First-principles data

Calculations on ZnPbSe₂ in #59 with vdW-DF3-opt2 yield a calculated band gap of 0.0 eV.

With GLLB-SC, we obtain for PtSn₂ZrS₈ in #156 (+2% uniaxial strain along [1-100]) a calculated band gap of 1.4 eV.

With DD-RSH-CAM, we obtain for hexagonal SrNiO3 in P63/mmc (+1.6% biaxial strain in the (11-20) plane) a calculated band gap of 4.1 eV.

Calculations on POF in #4 (+1.2% uniaxial strain along [001]) with revM06 yield a calculated band gap of 7.2 eV.

Calculations on ZrSiSe₄ in #141 with HSE06 hybrid DFT yield a calculated band gap of 1.6 eV.

Calculations on In₂AlGa₃Hg₂ in #71 with HSE06 hybrid DFT yield a calculated band gap of 0.0 eV.

With DFT (PBEsol), we obtain for SnPb₄STe₂Se₂ in #12 (remark: doubtful: the gap is so narrow that the bands may be crossed or inverted) a calculated band gap of 0.1 eV.

Calculations on BaLiSbICl₅ in #1 with DD-r2SCANH yield a calculated band gap of 4.7 eV.

Calculations on NbTaSe in #74 with mTASK yield a calculated band gap of 0.0 eV.

With HSE06 hybrid DFT, we obtain for MnCoCl3I in P1 (remark: not the ground state) a calculated band gap of 3.4 eV.

Calculations on Li₃NaO₄ in #1 (P1 order) with DD-r2SCANH (remark: doubtful: the cells may differ in a second way, such as a distortion that only some of them made, so their differences needn't come from the stated change) yield a calculated band gap of 6.9 eV.

With TPSS, we obtain for GaRh₂V in #139 a calculated band gap of 0.0 eV.

Calculations on Zn₂Be₄Se₅Te in #156 (+1% biaxial strain in the (0001) plane, other dimensions held) with HSE06 hybrid DFT yield a calculated band gap of 2.8 eV.

Calculations on PdIr in #141 (on the lattice of IrNi) with HISS yield a calculated band gap of 0.0 eV.

Calculations on MoWHg₂N₄ in #187 with HSE06 hybrid DFT yield a calculated band gap of 0.0 eV.

Calculations on RuW₅Ta₆ in #71 with HSE06 hybrid DFT yield a calculated band gap of 0.0 eV.